Calculated properties

At the r²SCAN+rVV10 level, a surface Si atom (bonded to H and 3 Si; 1.2 Å below the adsorbate-free surface's top heavy atom) beside reacted HF (split into F (on Si) and H (on Si)) on clean Si(111)-(2×2) adatom–rest-atom surface (at a coverage of 0.65/nm²) (remark: the real surface's full reconstruction is left out; other products may be lower) shows a bonded Si–H distance of 1.50 Å, a smallest bonded Si–Si distance of 2.38 Å and a d<sub>max</sub>(Si–Si) of 2.40 Å.